Computed values

SnSi2O6 [No. 21] / GGA-PBEsol / lattice parameter along the a axis: 5.217 Å / lattice constant b: 9.553 Å / lattice parameter c: 5.874 Å / D_calc: 3.073 g/cm^3 / mean nearest-neighbor separation: 1.654 Å / average distance from Si to its 4 nearest neighbors: 1.620 Å
Pb4SiGe [P4/mmm] / GGA-PBE / lattice parameter along the a axis: 5.106 Å / lattice parameter c: 7.080 Å / D_calc: 8.363 g/cm^3 / mean nearest-neighbor separation: 3.090 Å / average distance from Si to its 8 nearest neighbors: 3.081 Å
InGaAlAs3 [P3m1], Cd substituting for In, 1 in 4 / r²SCAN / lattice parameter along the a axis: 4.083 Å / lattice parameter c: 10.19 Å / ⟨dNN⟩ (dopant site, 4-fold coordination): 2.597 Å / lattice volume change on a per-atom basis: -0.435 %
GaIn3Te4 [No. 2] / r²SCAN / lattice parameter along the a axis: 4.362 Å / lattice constant b: 7.486 Å / lattice parameter c: 7.549 Å